Relaxed structures from a DFT study of Hf on Ta's site in TaC (Fm-3m)

They can include metastable forms and reference structures, such as a clean host or a free molecule. Learned potentials proposed many of the starting structures, and made any amorphous part.

A periodic cell (C64HfTa63), relaxed in PBEsol:
128
Lattice="0 8.8778 8.8778 8.8778 0 8.8778 8.8778 8.8778 0" pbc="T T T"
C 2.219 2.223 2.221
Ta 4.438 2.221 2.219
C 4.437 4.44 2.219
Ta 6.656 4.439 2.22
C 6.654 6.658 2.221
Ta 8.876 6.656 2.223
C 8.875 8.879 2.248
Ta 11.098 8.879 2.223
Ta 4.437 0.001 4.438
Ta 2.217 2.221 4.44
C 4.437 2.221 4.438
Ta 6.657 2.221 4.437
C 2.217 4.441 4.438
Ta 4.436 4.44 4.439
C 6.656 4.44 4.439
Ta 8.876 4.44 4.438
C 4.437 6.659 4.439
Ta 6.656 6.66 4.439
C 8.876 6.66 4.441
Ta 11.095 6.66 4.439
C 6.656 8.879 4.441
Ta 8.876 8.879 4.448
C 11.095 8.879 4.441
C 8.876 11.098 4.441
Ta 6.652 0.001 6.654
Ta 4.435 2.221 6.658
C 6.654 2.223 6.656
Ta 8.876 2.225 6.654
C 4.437 4.44 6.657
Ta 6.657 4.442 6.658
C 8.876 4.443 6.658
Ta 11.094 4.441 6.659
C 2.219 6.658 6.656
Ta 4.438 6.66 6.659
C 6.656 6.659 6.657
Ta 8.875 6.663 6.661
C 11.096 6.66 6.658
Ta 13.314 6.66 6.658
C 4.439 8.879 6.658
Ta 6.659 8.879 6.661
C 8.876 8.879 6.663
Ta 11.093 8.88 6.66
C 13.312 8.879 6.658
C 6.656 11.099 6.657
Ta 8.876 11.096 6.661
C 11.095 11.099 6.657
C 8.876 13.316 6.658
Ta 11.095 13.317 6.659
Hf 8.876 0.001 8.877
Ta 6.652 2.225 8.877
C 8.875 2.25 8.877
Ta 11.099 2.225 8.877
Ta 4.436 4.44 8.877
C 6.656 4.443 8.877
Ta 8.876 4.45 8.877
C 11.095 4.443 8.877
Ta 13.315 4.44 8.877
Ta 2.221 6.656 8.877
C 4.439 6.66 8.877
Ta 6.659 6.663 8.877
C 8.876 6.666 8.878
Ta 11.092 6.662 8.877
C 13.312 6.66 8.877
Ta 15.53 6.656 8.877
C 2.246 8.879 8.877
Ta 4.446 8.879 8.878
C 6.662 8.879 8.877
Ta 8.876 8.879 8.876
C 11.089 8.879 8.877
Ta 13.305 8.88 8.878
C 15.505 8.879 8.877
C 4.439 11.098 8.877
Ta 6.659 11.096 8.877
C 8.876 11.093 8.878
Ta 11.093 11.096 8.877
C 13.312 11.099 8.877
C 6.657 13.316 8.877
Ta 8.876 13.309 8.877
C 11.095 13.316 8.877
C 8.875 15.509 8.877
Ta 8.875 2.225 11.1
Ta 6.656 4.441 11.097
C 8.876 4.443 11.097
Ta 11.096 4.442 11.096
Ta 4.437 6.66 11.096
C 6.656 6.66 11.097
Ta 8.876 6.663 11.094
C 11.095 6.66 11.097
Ta 13.313 6.66 11.096
C 4.439 8.879 11.096
Ta 6.659 8.88 11.094
C 8.876 8.879 11.091
Ta 11.092 8.879 11.095
C 13.312 8.879 11.096
Ta 15.53 8.879 11.1
C 6.656 11.099 11.097
Ta 8.875 11.096 11.094
C 11.095 11.099 11.097
Ta 13.314 11.098 11.097
C 15.532 11.101 11.099
C 8.876 13.316 11.096
Ta 11.096 13.318 11.096
C 13.315 13.318 11.097
C 11.097 15.536 11.099
Ta 8.875 4.44 13.316
Ta 6.656 6.66 13.316
C 8.876 6.66 13.314
Ta 11.096 6.66 13.315
C 6.656 8.879 13.314
Ta 8.876 8.88 13.307
C 11.095 8.879 13.314
Ta 13.314 8.879 13.316
C 8.876 11.099 13.314
Ta 11.095 11.098 13.315
C 13.315 11.099 13.316
Ta 15.534 11.099 13.317
C 11.096 13.318 13.316
Ta 13.315 13.319 13.317
C 15.534 13.318 13.316
C 13.314 15.537 13.316
Ta 8.875 6.656 15.531
C 8.876 8.879 15.507
Ta 11.099 8.88 15.531
C 11.097 11.101 15.534
Ta 13.315 11.099 15.535
C 13.314 13.318 15.535
Ta 15.534 13.318 15.535
C 15.532 15.536 15.534
